Calculated properties

* defect zincblende P4Si3, biaxial ε∥ = -0.75%, (110) plane: PBEsol on HSE06 bands with spin–orbit coupling electron mobility at 300 K (normal to the strained plane) 453.2 cm²/(V s), hole mobility at 300 K (mean over directions) 182.5 cm²/(V s), hole mobility at 300 K (in the strained plane, on average) 219.2 cm²/(V s), hole mobility at 300 K (normal to the strained plane) 108.9 cm²/(V s)
* tetragonal Rb4SeTe (P4/mmm): HISS+SOC (remark: without LO-TO splitting) highest zone-center phonon frequency 98 cm-1
* orthorhombic intermetallic Sc2Pd2HgAu (Amm2): MS-PBEl theoretical band gap 0.00 eV
* low quartz (silicon dioxide), at 12 GPa: mBEEF theoretical band gap 7.70 eV; vs expt.: SiO2 (hexagonal, P3121) at ambient pressure: band gap 8.9 eV (direct)
* cubic intermetallic LiHfCu4 (F-43m): r²SCAN volume 13.6 Å³/atom
* tetragonal intermetallic PdIn2 (P4/nmm): PBEsol lowest optical phonon at the zone centre (negative if imaginary) 16.31 cm⁻¹
* monoclinic Ca4Se5Sr2Te (C2), applied [100]–[010] shear of +2.25%: SevenNet-l3i5+D3(BJ) (machine-learned potential) lowest optical phonon at the zone centre (negative if imaginary) 75.51 cm⁻¹
* tetragonal intermetallic WNi2Cu (P4/mmm): r²SCAN resistivity times mean free path, ρλ (in the basal plane) 8.507 10⁻¹⁶ Ω m², resistivity times mean free path, ρλ (along c) 10.25 10⁻¹⁶ Ω m²
* rhombohedral intermetallic Y4CuZn2Al (R-3m): BEEF-vdW (remark: doubtful: it includes the strain energy of another functional's geometry) formation energy -0.36 eV/atom
* orthorhombic intermetallic SrZnHgAl2 (Cmcm): BLYP density of states within about 0.4 eV of the Fermi level 0.389 states/eV per atom, highest zone-centre vibration of the computed cell 245.2 cm⁻¹
* hexagonal MoRe2S4Se2 (P-6m2): MS0 density of states within about 0.2 eV of the Fermi level 0.550 states/eV per atom, spin polarisation near the Fermi level 13.01 %, largest spin moment on one atom 0.256 μB
* hexagonal intermetallic Zr4Al3 (P6/mmm): PBEsol phonon-limited resistivity at 300 K 25.5 μΩ cm; vs expt.: resistivity 105.6 μΩ cm (293 K)